First-principles data

Calculations on adsorbed NH3 on Ru(0001) with preadsorbed Cl at 5.9 atoms/nm² (periodic surface cell of 1.02 square nanometres) with rev-vdW-DF2 (remark: this method missed its lab check on clean surfaces) yield a ΔE_ads (negative for stable adsorption) of -1.43 eV and a ΔE_ads relative to the clean surface (positive = weaker adsorption) of -0.24 eV.
Calculations on adsorbed SiH4 on Mo(321) with preadsorbed Cl at 7.2 atoms/nm² (periodic surface cell of 1.11 square nanometres) with optB88-vdW//rev-vdW-DF2 (remark: the same calculation in rev-vdW-DF2 missed its lab check on clean surfaces; an adsorbed state may be short-lived; it may split as it lands) yield a ΔE_ads (negative for stable adsorption) of -0.68 eV.